First-principles data

Li3AlH6 (R-3) by the RPA on a reaction (on r²SCAN's orbitals) => mean energy to give off all its H2 by the RPA 0.98 eV per molecule
hexagonal LiMgAlH₆ (P6₃), reaction: emptying_H2 by the RPA on a reaction (on r²SCAN's orbitals, with some energies from r²SCAN) (remark: from its rivals) => mean energy to give off all its H2 by the RPA 0.65 eV per molecule
rhombohedral Rb₂Mg₃H₈ (R3̄m), reaction: emptying_H2 by the RPA on a reaction (on r²SCAN's orbitals, with some energies from r²SCAN) (remark: from its rivals) => mean energy to give off all its H2 by the RPA 1.08 eV per molecule
orthorhombic Li₂MnH₄ (Cmmm) by the RPA on a reaction (on r²SCAN's orbitals, with some energies from r²SCAN) (remark: from its rivals) => mean energy to give off all its H2 by the RPA 0.89 eV per molecule